Simulation summary

Crystal; Symmetry; Case; Method; Result
Tl2BaO2; R-3m; -; DFT-r2SCAN; net magnetic moment μ 0.00 μB per atom
MgSn2Sb2; Cmc2_1; -; r²SCAN+rVV10; "shear elastic modulus 15 GPa; Young's modulus 39 GPa"
ordered Mg0.25Zn0.75O; Cm; -; strained cells' stresses (r²SCAN+rVV10); longitudinal modulus used as AMSET input 203 GPa
BaCa2P2; P-3m1; -; r²SCAN+rVV10; "theoretical density 3.04 g/cm^3; energy relative to the most stable decomposition products -37 meV atom⁻¹; cohesive energy per atom 4.11 eV per atom"
potassium hexafluoromolybdate(III) (K3MoF6); Fm-3m; -; DFT-HSE06; "double refraction at 193 nm calculated from HSE06 hybrid-functional bands 0.000; 193 nm refractive index calculated with the HSE06 hybrid functional 1.52"
InSbS3; P2_1/m; -; derived from AMSET without the carriers' screening of phonons (r²SCAN's bands fitted to HSE06's, with spin-orbit coupling), and from the phonons' Boltzmann equation (r²SCAN+rVV10); n-type zT_max at 600 K with κ_lat extrapolated from 300 K 0.33
La3FeO6; Cmc2_1; -; r²SCAN+U; ΔHf -3.30 eV per atom
ordered In0.875Ga0.125Sb; F-43m; -; Boltzmann equation in r²SCAN+rVV10; average relative linewidth ⟨Γ/ω⟩ at 300 K from the r2SCAN phonon Boltzmann equation 0.95 %
ordered ZrGe1.5Si0.5; Pmma; -; phonons alone in PBEsol, at 300 K; electron mean free path λ (300 K) 12.4 nm
Nd4AsTe3; Cmmm; -; r²SCAN+rVV10; bulk elastic modulus 66 GPa
BaPdGa6; P4/mmm; (100) face; DFT-r2SCAN; surface energy 0.85 J m⁻²
Cu2BeSnTe4; I-4; -; a fit to the RPA's screening (on r²SCAN's bands); inverse screening length 1.18 Å⁻¹
M'-type dysprosium tantalate; -; -; r²SCAN0; ΔHf -3.63 eV per atom
Sr2SbH; P4/mmm; -; DFT-HSE06; calculated E_gap 0.35 eV
Cu2MgSiSe2S2; Pmn2_1; -; DFT-HSE06; calculated E_gap 2.42 eV
Nd3AlSe6; Cmc21; -; r²SCAN+rVV10; volume per atom 27.9 A^3/atom